First-principles data

Crystal  Case  Functional  Remark  Axial ⁹¹Zr hyperfine coupling b (A∥ = a + 2b) [MHz]
baddeleyite (ZrO2)  C_O–Hf_Zr center, charge +1, spin 1/2, on the O site with 3 Zr at a mean 2.09 Å, about C1 symmetry, nucleus: Zr with 7 O at 2.04 to 2.29 Å, 3.15 Å from the atom with the most spin  r2SCAN on HSE06 geometries  the isotropic part lacks core polarization; in a test radical the isotropic part was over 25% off the all-electron value  -2.00